Simulation summary

pristine Mo(110), surface Mo atom (bonded to 10 Mo, and to C of the adsorbate; level with the adsorbate-free surface's top heavy atom; one of 4 alike) beside reacted HfCp2Me2 (split into C11H13Hf (on Mo) and CH3 (on Mo)), areal coverage of 0.89 per square nanometer by PBEsol ΔSCF on r2SCAN+rVV10 geometries (remark: its lab check passed, but had no case like this; other products may be lower) => Mo 3d5/2 core-electron binding energy (CEBE) from E_F on a scale anchored to one measured line 227.73 eV, Mo 3d5/2 binding energy shift relative to the substrate peak -0.17 eV